Simulation summary

Within PBEsol, Mg4HgSn3S6Te2 in I4mm (remark: doubtful: the cell and its end members may not have kept one structure) is found to have a mixing enthalpy with respect to P4mm Hg2Mg2S3Te and P4mm Sn2Mg2S3Te of -6.982 meV atom⁻¹.